Calculated properties

| Formula | Symmetry | Case | Method | Remark | Result |
|---|---|---|---|---|---|
| ZB indium arsenide | - | germanium substitutional on indium | r²SCAN+rVV10 | - | net atomic charge of Ge from Bader analysis, defect charge state +1 0.55 e |
| clean AlN(11-20) | - | neutral Ge atom on Al's site, 1.07 nm² cell | r²SCAN+rVV10 | the reference has a trapped carrier, so it depends on that one's depth; charges from the smooth valence density | Bader charge of the Ge atom (in the top atomic layer) 1.47 e; Bader charge of the Ge atom (in the second atomic layer) 2.02 e; Bader charge of the Ge atom (in the third atomic layer) 2.01 e; Bader charge of the Ge atom (in the fourth atomic layer) 2.02 e; Bader charge of the Ge atom (in the fifth atomic layer) 2.02 e |
| C-type yttrium oxide | - | germanium substitutional on yttrium, lattice site of multiplicity 8 and Wyckoff letter a, bonded to 6 O, bond lengths averaging 2.28 Å | DFT (r2SCAN) | - | net atomic charge of Ge from Bader analysis, defect charge state +1 2.43 e; net atomic charge of Ge from Bader analysis, defect charge state -1 1.29 e |
| tetragonal lead titanate | - | germanium substitutional on titanium | DFT (r2SCAN) | - | net atomic charge of Ge from Bader analysis, defect charge state 0 2.48 e |
| α-Ga2O3 | R-3c | Ge on Ga's site | DFT (r2SCAN) | - | net atomic charge of Ge from Bader analysis, defect charge state +1 2.52 e |
| tetragonal zirconia | - | germanium substitutional on zirconium | DFT (r2SCAN) | this charge state isn't settled | net atomic charge of Ge from Bader analysis, defect charge state +4 2.47 e; net atomic charge of Ge from Bader analysis, defect charge state +2 2.47 e |
| yttrium aluminum garnet (YAG) | - | germanium substitutional on aluminum, Wyckoff position 24d, coordinated by 4 O at an average distance of 1.77 Å | DFT (r2SCAN) | this charge state isn't settled | net atomic charge of Ge from Bader analysis, defect charge state +1 2.43 e; net atomic charge of Ge from Bader analysis, defect charge state -1 1.31 e |
| HfZrO4 | P21 | Ge on Hf's site, an ordered alloy | DFT (r2SCAN) | - | net atomic charge of Ge from Bader analysis, defect charge state +2 2.54 e; net atomic charge of Ge from Bader analysis, defect charge state 0 2.49 e; net atomic charge of Ge from Bader analysis, defect charge state -2 1.42 e |
| gallium antimonide-I | - | germanium substitutional on gallium | r²SCAN+rVV10 | - | net atomic charge of Ge from Bader analysis, defect charge state +1 0.03 e; net atomic charge of Ge from Bader analysis, defect charge state 0 0.05 e |
| AlIn3As4 | P-43m, no. 215 | germanium substitutional on arsenic, ordered phase of the alloy | r²SCAN+rVV10 | - | net atomic charge of Ge from Bader analysis, defect charge state 0 -0.87 e; net atomic charge of Ge from Bader analysis, defect charge state -1 -0.98 e |
| zinc-blende ZnSe | F-43m | Ge on Se's site | DFT (r2SCAN) | - | net atomic charge of Ge from Bader analysis, defect charge state +2 0.37 e; net atomic charge of Ge from Bader analysis, defect charge state -2 -0.53 e |
| tetragonal tin monoxide | - | germanium substitutional on tin | r²SCAN+rVV10 | - | net atomic charge of Ge from Bader analysis, defect charge state 0 1.26 e |
| HfSiO4 | I41/amd | Ge on Si's site | DFT (r2SCAN) | - | net atomic charge of Ge from Bader analysis, defect charge state 0 2.49 e; net atomic charge of Ge from Bader analysis, defect charge state -2 1.37 e |
| 2H-tungsten disulfide | P63/mmc, no. 194 | germanium substitutional on tungsten | r²SCAN+rVV10 | - | net atomic charge of Ge from Bader analysis, defect charge state -1 1.26 e; net atomic charge of Ge from Bader analysis, defect charge state -2 1.28 e |
| zinc blende cadmium sulfide | - | germanium substitutional on sulfur | DFT (r2SCAN) | this charge state isn't settled | net atomic charge of Ge from Bader analysis, defect charge state +1 0.07 e |
| Pb2ZrTiO6 (PZT 50/50) | R3m, no. 160 | germanium substitutional on titanium | DFT (r2SCAN) | - | net atomic charge of Ge from Bader analysis, defect charge state 0 2.54 e |
| Si2CN4 | Aea2 | Ge on Si's site | DFT (r2SCAN) | this charge state isn't settled | net atomic charge of Ge from Bader analysis, defect charge state -2 1.20 e |
| ZnTe | F-43m | Ge on Te's site | r²SCAN+rVV10 | this charge state isn't settled | net atomic charge of Ge from Bader analysis, defect charge state 0 -0.32 e |
| zinc-blende GaP | F-43m | Ge on Ga's site | DFT (r2SCAN) | - | net atomic charge of Ge from Bader analysis, defect charge state +1 0.78 e |